The (100) surface of tetragonal SnCs<sub>2</sub>Cl<sub>3</sub>Br in I4mm (8.2 Å film) was studied in PBEsol, where its surface energy γ equals 0.13 J/m2.

The (100) surface of tetragonal AlIn<sub>4</sub>P<sub>4</sub>As in I-4m2 (8.3 Å film) was studied in optPBE-vdW (remark: doubtful: it includes the strain energy of another functional's geometry), where its surface energy γ equals 0.71 J/m2.

The (100) surface of PdAu4In in C2/m (13.0 Å film) was studied in PBEsol, where its surface energy γ equals 1.19 J/m2.

Within SevenNet-l3i5 (machine-learned potential), the (001) surface of monoclinic Cu<sub>3</sub>AuPd in C2/c (4.3 Å film) is found to have a surface energy γ of 1.12 J/m2.